[MACE-MPA-0 (machine-learned potential)] BaPbTa₂O₆ (barium lead tantalum oxide) (space group P4/mmm): shear modulus (Hill average) = 66.73 GPa, Young's modulus (Hill average) = 177.1 GPa, elastic constant C11 = 295.8 GPa, elastic constant C12 = 109.8 GPa, elastic constant C13 = 108.3 GPa, elastic constant C33 = 292.7 GPa
[LDA] In₂Cu₂BiSb (indium copper bismuth antimonide) (space group P4̄m2): shear modulus (Hill average) = 9.56 GPa, Young's modulus (Hill average) = 27.58 GPa, elastic constant C11 = 91.30 GPa, elastic constant C12 = 84.56 GPa, elastic constant C13 = 61.69 GPa, elastic constant C33 = 116.4 GPa